At the DFT-r2SCAN level, Ti$_{2}$NiSi$_{2}$ (P4/mbm) shows a calculated band gap of 0.0 eV.
According to DFT-HSE06, TaVGe (P4/nmm) has a calculated band gap of 0.0 eV.
At the DFT-HSE06 level, In$_{4}$N$_{3}$Sb (Pm) shows a calculated band gap of 0.0 eV.
According to DFT-HSE06, Ca3Li2Zn2P4 (P-3m1) has a calculated band gap of 1.5 eV.